potassium tantalum ruthenium oxide K2TaRuO6 (Fm-3m, no. 225), Mo atom occupying a Ta lattice site, 1-in-4 replacement | r²SCAN (remark: not the ground state) | cell length a 7.862 Å | average distance from the impurity site to the 6 nearest atoms 1.936 Å | volumetric strain based on volume per atom -0.980 %
B1 C4 N4 Tl1 (C2/c, no. 15) | r²SCAN | cell length a 9.943 Å | b-axis lattice constant 14.38 Å | c-axis length 7.031 Å
Sr3In11 (C2/m), Ge substituting for In (10-fold site), 1 in 22 | GGA-PBEsol | cell length a 12.23 Å | b-axis lattice constant 14.07 Å | c-axis length 4.846 Å | average distance from the impurity site to the 10 nearest atoms 3.195 Å | volumetric strain based on volume per atom -0.898 %
Nb2Ir2GaBi (Fdd2), Co substituting for Ir, 1 in 8 | r²SCAN | cell length a 8.687 Å | b-axis lattice constant 8.685 Å | c-axis length 12.25 Å | average distance from the impurity site to the 8 nearest atoms 2.592 Å | volumetric strain based on volume per atom -1.546 %
Sr2PdZnAl6 (R-3) | r²SCAN | cell length a 6.612 Å | c-axis length 17.31 Å
titanium vanadium carbide Ti5V3C4 (Cm, no. 8) | r²SCAN | cell length a 10.04 Å | b-axis lattice constant 3.040 Å | c-axis length 10.24 Å
As2 C2 Mn1 Ti3 (P3m1, no. 156), N atom occupying a C lattice site (next to 3 Mn and 3 Ti), 1-in-8 replacement | r²SCAN | cell length a 3.199 Å | c-axis length 11.53 Å | average distance from the impurity site to the 6 nearest atoms 2.124 Å | volumetric strain based on volume per atom -0.007 %
I1 Sb1 Zn1 (Cmcm, no. 63) | HSE06+D3 | cell length a 4.623 Å | b-axis lattice constant 21.67 Å | c-axis length 4.165 Å | density 4.999 g/cm^3 | mean nearest-neighbour distance 2.647 Å | mean interlayer d-spacing 10.84 Å
scandium indium sulfide ScInS2 (P63/mmc, no. 194), P atom occupying a S lattice site, 1-in-16 replacement | r²SCAN (remark: doubtful: the cells may differ in a second way, such as a distortion that only some of them made, so their differences needn't come from the stated change) | cell length a 3.748 Å | c-axis length 15.20 Å | average distance from the impurity site to the 3 nearest atoms 2.697 Å | volumetric strain based on volume per atom 2.618 %
Cr1 Se4 Ta2 Te2 (P3m1, no. 156), Cl atom occupying a Se lattice site (site 4 of 4), 6.25% Cl substitution | rVV10 (remark: doubtful) | cell length a 3.501 Å | c-axis length 20.50 Å | average distance from the impurity site to the 3 nearest atoms 2.660 Å | volumetric strain based on volume per atom 0.029 %
At1 H4 N1 (P-43m, no. 215), As atom occupying a N lattice site, 1-in-8 replacement | r²SCAN | cell length a 4.494 Å | average distance from the impurity site to the 4 nearest atoms 1.505 Å | volumetric strain based on volume per atom 3.905 %
BaNiCu2 (R-3m) | r²SCAN | cell length a 4.180 Å | c-axis length 16.32 Å | density 6.521 g/cm^3 | mean nearest-neighbour distance 2.578 Å | smallest interatomic separation 2.432 Å
anti-ReO3 Cu3N, As atom occupying a Cu lattice site, 1-in-24 replacement | r²SCAN | cell length a 3.813 Å | average distance from the impurity site to the 2 nearest atoms 2.112 Å | volumetric strain based on volume per atom 1.901 %
chalcopyrite MgSiP2, Bi atom occupying a Mg lattice site, 1-in-16 replacement | r²SCAN | cell length a 5.778 Å | c-axis length 10.08 Å | average distance from the impurity site to the 4 nearest atoms 2.771 Å | volumetric strain based on volume per atom 0.788 %
As1 Sb2 Sn3 (I4/mmm, no. 139) | r²SCAN | cell length a 4.261 Å | c-axis length 18.01 Å | density 6.849 g/cm^3 | mean nearest-neighbour distance 2.930 Å | smallest interatomic separation 2.843 Å
Ga6 S1 Se5, 2D sheet | r²SCAN | cell length a 3.741 Å | b-axis lattice constant 19.42 Å | thickness d from the bottommost to the topmost atom 4.796 Å